Computed values

According to PBEsol, Cd3P2O8 [P-1] has a formation energy from the elements of -1.86 eV atom⁻¹.

At the PET-MAD-S 1.6 (machine-learned potential) level, Y₄BSeS₂ [Imma, orthorhombic] (Imma ordering, 46% unlike pairs) shows a relative energy E_rel (reference: Cmmm ordering) of 37.45 meV/atom.